Simulation summary

Compound; Case; Theory; Remark; Result
bare Pnma-NiSi(010) (shortest cell edge along b); "C atom (bonded to O and Cr; one of 5 alike) of intact adsorbed Cr(CO)6, coverage 0.89 per nm²"; r2SCAN ΔSCF on r2SCAN+rVV10 geometries; "its lab check passed, but had no case like this; the thin slab distorts; the surface is metastable, as it has a lower form; at best metastable, as a reacted form is lower; a charge-transfer final state, so the main line may lie higher"; C 1s binding energy (referenced to the Fermi level, calibrated to one measured line) 286.06 eV
α-cristobalite SiO2(101) with 4.9 OCH3 per nm²; "surface C atom (bonded to 3 H, and to C of the adsorbate; 0.4 Å above the adsorbate-free surface's top heavy atom) beside reacted AlMe2Cl (split into CH3AlCl (on O) and C2H6 (with CH3 from the slab, with no bond to the surface)), coverage 0.61 per nm²"; r2SCAN ΔSCF on r2SCAN+rVV10 geometries; "its lab check passed, but had no case like this; other products may be lower"; C 1s BE (vs. E_vac of the adsorbate-free surface, one-point calibration to experiment) 288.72 eV
non-crystalline HfO2 carrying 6.7 OH per nm² of surface; "C atom (in C7H12HfNO; bonded to 3 H and N; one of 2 alike) of the adsorbed product of the step O-Hf(C5H5)(NMe2)2* + H2O → O-Hf(C5H5)(NMe2)(OH)* + HNMe2 (earlier: HfCp(NMe2)3 binds at O-H and loses NMe2 as HNMe2), coverage 0.84 per nm²"; HSE06 ΔSCF on r2SCAN+rVV10 geometries; "its lab check passed, but had no case like this; one small patch, and a learned potential made the glass; the product may have lower forms"; C 1s BE (vs. E_vac of the adsorbate-free surface, one-point calibration to experiment) 290.10 eV